cubic CoBe3 in Fm-3m
functional: r2SCAN meta-GGA
mass density: 4.35 g cm⁻³
ΔE vs. competing phases: 86 meV atom⁻¹
cohesive energy of the solid: 4.17 eV/atom
D(E_F): 0.41 per eV per atom

cubic Hg3BeTe4 in P-43m
functional: r2SCAN+rVV10
mass density: 7.46 g cm⁻³
ΔE vs. competing phases: 28 meV atom⁻¹
cohesive energy of the solid: 2.22 eV/atom